First-principles data

formula & symmetry & functional & remark & E$_{f}$ [eV atom⁻¹] \\
\hline
TaPd6Cu5 & Cmmm & r2SCAN+SOC & doubtful: it includes the strain energy of another functional's geometry & -0.2 \\
monoclinic Sn$_{4}$S$_{2}$OSe$_{3}$Te$_{2}$ & No. 6 & rev-vdW-DF2 & - & -0.4 \\
Mg3Au2Ge4 & C2/m & LDA & doubtful: it includes the strain energy of another functional's geometry & -0.2 \\
hexagonal MnGe (manganese monogermanide) & No. 191 & r2SCAN & - & -0.1 \\
tetragonal ZnAg$_{6}$Ni & No. 123 & PBEsol & - & 0.1 \\
tetragonal ordered Ba$_{0.5}$Sr$_{0.5}$La$_{4}$Mg & No. 139 & SevenNet-l3i5 (machine-learned potential) & - & 0.0 \\
monoclinic RhSe$_{2}$O$_{8}$ & No. 12 & rev-vdW-DF2 & - & -0.6 \\
MoWO3 & R3c & PBEsol & - & -1.8 \\